Simulation summary

Task: estimate the r2SCAN+D3(BJ)-ATM result for the (010) face of NbBiO<sub>4</sub> (#15) (11.2 Å thick layer).
Answer: surface energy σ 1.03 J/m²

Task: estimate the HSE06 result for the (110) face of ZnYMgCa (#216) (10.4 Å thick layer) (remark: doubtful: it includes the strain energy of another functional's geometry).
Answer: surface energy σ 0.83 J/m²